DFT (r2SCAN) run on Cr2SiO5 (I41/amd, tetragonal), temperature: 600 finished: share of the heat-carrying phonons' scattering that is by four-phonon collisions at 600 K by the Boltzmann equation in r2SCAN = 10.7 %, free path beyond which half of the heat is carried at 600 K by the Boltzmann equation in r2SCAN = 24.9 nm
DFT (r2SCAN) run on Fe8OsAl6Si9 (P-1, triclinic), temperature: 600 finished: share of the heat-carrying phonons' scattering that is by four-phonon collisions at 600 K by the Boltzmann equation in r2SCAN = 4.6 %, free path beyond which half of the heat is carried at 600 K by the Boltzmann equation in r2SCAN = 33.2 nm